Computed values

r²SCAN+rVV10 predicts that KAcSn2O6 in I-42m (gap: HSE06, wavelength: 589, thickness: 500) has a calculated Kane energy at the minimum direct band gap of 0.13 eV. r²SCAN+D4 predicts that beta-bismuth monoiodide (gap: HSE06, wavelength: 589, thickness: 500) has a calculated Kane energy at the minimum direct band gap of 1.13 eV.